Computed values

Crystal, System, Method, Remark, "Shortest interfacial Ga-W bond, adsorbate Ga to substrate W [Å]", "Shortest interfacial C-W bond, adsorbate C to substrate W [Å]", "Shortest interfacial H-W bond, adsorbate H to substrate W [Å]", Largest Δd(Ga-C) on adsorption [Å], Largest Δd(C-H) on adsorption [Å]
GaMe3 adsorbed on bare W(110), "coverage 0.88 per nm², intact", r²SCAN+rVV10, "at best metastable, as a reacted form is lower in r2SCAN+rVV10", 2.73, 2.38, 2.11, 0.160, 0.040